formula	space group	system	experimental value	functional	theoretical electronic band gap [eV]
Hf2Rh	I4/mcm, No. 140	-1% (100) biaxial strain	unstrained Hf2Rh (Ti2Ni type, Fd-3m): band gap = 0 eV (a metal, no gap)	PBEsol	0.00